r²SCAN+rVV10 gives In3AlBi4 in P-43m a shear modulus of 18 GPa and a Young's modulus of 48 GPa.
DFT (r2SCAN) predicts that ordered Sn0.5Si0.5O2 in I-4 has a shear modulus of 13 GPa and a Young's modulus of 33 GPa.
r²SCAN+U gives Ga4Cr2O9 in P-3c1 a shear modulus of 112 GPa and a Young's modulus of 290 GPa.
r²SCAN+rVV10 predicts that TaVW in Imma has a shear modulus of 106 GPa and a Young's modulus of 277 GPa.
DFT (r2SCAN) gives Ca2Co12P7 in P-6 a shear modulus of 110 GPa and a Young's modulus of 275 GPa.
DFT (r2SCAN) gives Ag3Au2Sn in Fddd a shear modulus of 22 GPa and a Young's modulus of 62 GPa.
DFT (r2SCAN) gives L10 CuAu in P4/mmm a shear modulus of 31 GPa and a Young's modulus of 86 GPa. Experimentally, CuAu (fcc, Fm-3m) has a Young's modulus of 102.97 GPa (polycrystal).
r²SCAN+rVV10 gives Nd3InS6 in Pnnm a shear modulus of 41 GPa and a Young's modulus of 105 GPa.
DFT (r2SCAN) predicts that Nb6Zn7 in R-3m has a shear modulus of 99 GPa and a Young's modulus of 248 GPa.
DFT (r2SCAN) gives Li2BaPt in R3m a shear modulus of 14 GPa and a Young's modulus of 37 GPa.
r²SCAN+rVV10 predicts that CaCeV2O8 in I-4m2 has a shear modulus of 43 GPa and a Young's modulus of 116 GPa.
DFT-PBEsol predicts that ZrTaC2 in R-3m has a shear modulus of 209 GPa and a Young's modulus of 505 GPa.
DFT (r2SCAN) predicts that Ti2Ge in P6_3/mmc has a shear modulus of 83 GPa and a Young's modulus of 207 GPa.
DFT (r2SCAN) predicts that Y4TlS2 in Cmcm has a shear modulus of 40 GPa and a Young's modulus of 102 GPa.
DFT (r2SCAN) gives Sm3(BO3)S3 in P-1 a shear modulus of 48 GPa and a Young's modulus of 123 GPa.
DFT-PBEsol gives η-Zr3Zn3O a shear modulus of 75 GPa and a Young's modulus of 191 GPa.